DFT results

Na3Li(CO3)2 (C2/m) | r²SCAN, of the electrons alone, at long wavelengths | refr. index 1.533 | birefringence δ 0.150
TlCaI3 (Pnma) | r²SCAN, of the electrons alone, at long wavelengths | refr. index 2.126 | birefringence δ 0.021
ZIF-type Zn MOF with linker position 2 occupied by Br and both 4 and 5 by H | PBE-D3 | refr. index 1.385 | static dielectric constant εs 2.17 | mass per unit volume 1.42 g/cm3
CdInIO6 (P321) | HSE06+D3, of the electrons alone, at long wavelengths | refr. index 1.902 | birefringence δ 0.051
ZnSc2O4 spinel | r²SCAN, of the electrons alone, at long wavelengths | refr. index 2.038 | birefringence δ 0.000
Hg3PCl3 (P-3m1) | r²SCAN, of the electrons alone, at long wavelengths | refr. index 2.311 | birefringence δ 0.097
LuTaO4 (I41/a) | r²SCAN, of the electrons alone, at long wavelengths | refr. index 2.090 | birefringence δ 0.059